HSE06 run on Cs2ThI6 (Fm-3m) finished: calculated Eg = 3.8 eV